Simulation summary

According to EV93, Al substituting for Fe (15-fold site) in Fe5Si3 (space group P63/mcm) (1 in 20) has a density of states within about 0.4 eV of the Fermi level of 0.768 states/eV per atom, a spin polarisation near the Fermi level of -47.79 % and a largest spin moment on one atom of 2.019 μB. According to LDA+U, tetragonal Co2TmGe2(100) surface (space group No. 139) (3.9-Å-thick slab) has a magnetic moment of 0.1 μB/atom. At the TASK level, monoclinic LaSrO4 (space group No. 8) shows a theoretical band gap of 0.0 eV. At the r2SCAN meta-GGA level, a P atom occupying a Se lattice site (site 3 of 4) in a sheet of PtVSe4 (6.25% P doping) (remark: doubtful) shows an electron affinity of 4.8 eV. At the DFT (PBEsol) level, an Y atom occupying a La lattice site (next to 2 Si and 4 Te) in tetragonal La5SiTe4 (space group No. 87) (1 of 20 replaced) shows a density of states within about 0.4 eV of the Fermi level of 0.550 states/eV per atom. At the HSE06 hybrid DFT level, a neutral vacancy on the S sublattice (site 1 of 3) in hexagonal W3NbS6Se2 (space group No. 187) (36 atoms per supercell) shows a density of states within about 0.4 eV of the Fermi level of 0.176 states/eV per atom. At the AM05 level, the (100) surface of MnPd10 (space group C2/m) (13.4 Å film) (remark: doubtful: it includes the strain energy of another functional's geometry) shows a surface energy of 2.0 J/m2. According to GFN1-xTB (tight binding), 2H-NbSe2 has a density of states within about 0.4 eV of the Fermi level of 1.121 states/eV per atom. At the r2SCAN meta-GGA level, monoclinic AgMg5CaSr (space group No. 6) shows a formation energy of -0.1 eV/atom. According to WC, tetragonal MoTa(110) surface (space group No. 139) (14.4-Å-thick slab) (remark: doubtful: it includes the strain energy of another functional's geometry) has a surface energy of 3.7 J/m2. At the N12 level, BeHgZn3Te5 (space group Imm2) shows a theoretical band gap of 0.9 eV. According to DFT-LDA, a sheet of monoclinic Sb2SSeTe (space group No. 12) (3 ML) has a cleavage energy of 0.2 J/m2.